r²SCAN+rVV10 gives a Sc(0001) contact to monolayer MoSSe (Se side down) (remark: the sheet didn't stay whole) an unrelaxed W_sep of 2.29 J m⁻², a height of the monolayer above the substrate surface of 2.02 Å, a work function Φ of the contact of 3.86 eV and a vacuum level (VL) shift due to the added sheet of 1.14 eV.